First-principles data

When Pd₅InSe (P4/mmm) (r2SCAN structure) is calculated with r2SCAN, the G/A (ballistic) across (001) is 0.376 ×10¹⁵ S/m², the G/A (ballistic) across (100) is 0.357 ×10¹⁵ S/m², the G/A (ballistic) across (110) is 0.402 ×10¹⁵ S/m², the G/A (ballistic) across (101) is 0.389 ×10¹⁵ S/m² and the G/A (ballistic) across (111) is 0.404 ×10¹⁵ S/m².
We ran LAK on Y₁₁Ni₄In₉ (Cmmm) (r2SCAN structure, axes c < a < b) and found that its G/A (ballistic) across (111) is 0.387 ×10¹⁵ S/m².
When fcc Ca (Fm-3m) (r2SCAN structure) is calculated with HSE06, the G/A (ballistic) across (001) is 0.602 ×10¹⁵ S/m², the G/A (ballistic) across (110) is 0.574 ×10¹⁵ S/m² and the G/A (ballistic) across (111) is 0.567 ×10¹⁵ S/m².
When Ti2GaC MAX phase (P63/mmc) (r2SCAN structure) is calculated with HSE06, the G/A (ballistic) across (0001) is 0.192 ×10¹⁵ S/m², the G/A (ballistic) across (101̄0) is 0.537 ×10¹⁵ S/m², the G/A (ballistic) across (112̄0) is 0.512 ×10¹⁵ S/m² and the G/A (ballistic) across (101̄1) is 0.531 ×10¹⁵ S/m².
We ran r2SCAN + spin-orbit coupling on La2Zn5Sn (Cmcm) (r2SCAN structure, axes a < c < b) and found that its G/A (ballistic) across (111) is 0.332 ×10¹⁵ S/m².
When La₂Sn₅ (Cmmm) (r2SCAN structure, axes a < c < b) is calculated with HSE06, the G/A (ballistic) across (111) is 0.305 ×10¹⁵ S/m².
We ran TASK on orthorhombic PdSi (remark: not checked against measurements) and found that its G/A (ballistic) across (001) is 0.462 ×10¹⁵ S/m², its G/A (ballistic) across (100) is 0.629 ×10¹⁵ S/m², its G/A (ballistic) across (010) is 0.501 ×10¹⁵ S/m², its G/A (ballistic) across (110) is 0.548 ×10¹⁵ S/m², its G/A (ballistic) across (101) is 0.592 ×10¹⁵ S/m² and its G/A (ballistic) across (011) is 0.508 ×10¹⁵ S/m².
We ran r2SCAN on BaCd₁₁ (I4₁/amd) (r2SCAN structure) and found that its G/A (ballistic) across (001) is 0.217 ×10¹⁵ S/m², its G/A (ballistic) across (100) is 0.259 ×10¹⁵ S/m², its G/A (ballistic) across (110) is 0.252 ×10¹⁵ S/m², its G/A (ballistic) across (101) is 0.239 ×10¹⁵ S/m² and its G/A (ballistic) across (111) is 0.248 ×10¹⁵ S/m².
We ran HSE06 on Au2TiAl (Fm-3m) (remark: not checked against measurements; the lattice has imaginary phonons at 295 K in one or more functionals; this method has a lower state, which isn't used) and found that its G/A (ballistic) across (001) is 0.527 ×10¹⁵ S/m², its G/A (ballistic) across (110) is 0.547 ×10¹⁵ S/m², its G/A (ballistic) across (111) is 0.590 ×10¹⁵ S/m² and its orientation-averaged ballistic conductance per unit area is 0.558 ×10¹⁵ S/m².
We ran HSE06 on AuCu3-type LuGa₃ (remark: not checked against measurements) and found that its G/A (ballistic) across (001) is 0.822 ×10¹⁵ S/m², its G/A (ballistic) across (110) is 0.823 ×10¹⁵ S/m², its G/A (ballistic) across (111) is 0.808 ×10¹⁵ S/m² and its orientation-averaged ballistic conductance per unit area is 0.823 ×10¹⁵ S/m².
We ran LAK on Y2Rh3Ge (R-3m) (remark: not checked against measurements) and found that its G/A (ballistic) across (0001) is 0.746 ×10¹⁵ S/m², its G/A (ballistic) across (101̄0) is 0.439 ×10¹⁵ S/m², its G/A (ballistic) across (112̄0) is 0.425 ×10¹⁵ S/m², its G/A (ballistic) across (101̄1) is 0.495 ×10¹⁵ S/m² and its orientation-averaged ballistic conductance per unit area is 0.553 ×10¹⁵ S/m².
When NbNiP2 (Pnma) (r2SCAN structure, axes b < a < c) is calculated with r2SCAN, the G/A (ballistic) across (111) is 0.299 ×10¹⁵ S/m².